DFT results

According to HSE06 hybrid DFT, Rb4Te3Se in Pm (-3% biaxial strain in the (001) plane) has a computed band gap of 1.52 eV. According to HSEsol, monoclinic Pb5 S7 Sn2 in #12 (at 2 GPa) has a computed band gap of 0.20 eV.